Within HSE06 hybrid DFT, the (101̄0) surface of Ge2 Si1 (P3̄m1, No. 164) (H-terminated 13.7 Å slab) is found to have a calculated minimum direct band gap of 1.463 eV.

Within r2SCAN+SOC, a V(Ir)× center (site 2 of 2) in Ir2 Pb1 Y5 (Fmmm, No. 69) (32-site supercell) is found to have an electronic density of states near the Fermi level (within about 0.4 eV) of 0.876 states/eV per atom.

Within HSE06 hybrid DFT, Se3 Sr2 Te3 (Cm, No. 8) is found to have a mass per unit volume of 5.664 g/cm^3, an avg. NN distance rNN of 2.769 angstrom, a unit cell dimension a of 10.65 angstrom, a unit cell dimension b of 10.65 angstrom, a unit-cell edge length c of 4.110 angstrom and a conventional unit-cell parameter β of 90.59 °.

Within DFT-LDA, the (001) surface of arsenopyrite-type IrN₂ (film 6.9 angstroms in thickness) (remark: doubtful: it includes the strain energy of another functional's geometry) is found to have a γ_surf of 1.45 J m⁻².

A Fe(Sn) center (next to 6 Te) in S2 Sn1 Te2 Zr1 (P3m1, No. 156) (1/8 substitution) was studied in rVV10, where its substitution energy E_sub equals -0.08 eV.

Within r2SCAN meta-GGA, a Liᵢ× center in Ge2 O8 Ta1 Y1 (I4̄, No. 82) (24-site supercell) (remark: doubtful: two programs disagree under PBEsol) is found to have a M_tot per cell of 1 Bohr magnetons and a highest spin magnetic moment among all atomic sites of 0.372 Bohr magnetons.

CoSi (C2/m) was studied in BEEF-vdW, where its formation enthalpy equals -0.42 eV/atom. When CoSi (FeSi type, P213) is measured, the formation enthalpy is -24 kcal/mol, or -0.52 eV/atom.

A thin (001)-oriented layer of In1 Pt1 Sr1 (thickness ≈ 14 Å, indices referred to the ordered cell) was studied in GGA-PBEsol, where its unit cell dimension a equals 6.976 angstrom, its unit cell dimension b equals 6.976 angstrom, its avg. NN distance rNN equals 2.759 angstrom and its vertical distance between the top and bottom atoms equals 12.73 angstrom.

A Sb(Se) center (site 1 of 2) in Mg1 Se4 Te2 Zn5 (P31m, No. 157) (1/12 substitution) was studied in r2SCAN+D4, where its substitution energy E_sub equals 2.90 eV.

Within r2SCAN meta-GGA, a Bi(Se) center (site 2 of 2) in Cd4 Se3 Te1 (P4̄m2, No. 115) (1/12 substitution) (remark: doubtful) is found to have a calculated widest DOS gap near the Fermi level EF of 0.412 eV.

The (110) surface of Pd1 Ti1 Zn2 (F4̄3m, No. 216) (film 6.5 angstroms in thickness) was studied in GGA-PBEsol, where its γ_surf equals 1.74 J m⁻².

Within r2SCAN meta-GGA, the (101) surface of In2 Mg1 Po4 (I4̄2m, No. 121) (film 11.4 angstroms in thickness) is found to have a γ_surf of 0.33 J m⁻².

A thin (112̄0)-oriented layer of Ga1 N1 Ti6 (thickness ≈ 12 Å, indices referred to the ordered cell, Hf substituted for the outermost Ti) was studied in HSE06 hybrid DFT, where its calculated VBM–CBM gap equals 0.00 eV.

Within revTPSS, a Zr(Ba)× center (site 2 of 2) in Ba3 O9 Ta1 Zr2 (P3̄m1, No. 164) (30-site supercell, all Δμ = 0 relative to the elemental phases) (remark: doubtful: it includes the strain energy of another functional's geometry) is found to have a defect formation enthalpy ΔHf of 3.83 eV.

Within PET-OMat-S (machine-learned potential), Cd5STe3Se (Pm) is found to have a formation enthalpy of -0.50 eV/atom.

Within HSE06 hybrid DFT, the (10-11) surface of Co2Al3 (R-3m) (4.7 Å film) is found to have an electronic density of states near the Fermi level (within about 0.2 eV) of 0.210 states/eV per atom and a highest spin magnetic moment among all atomic sites of 1.980 Bohr magnetons.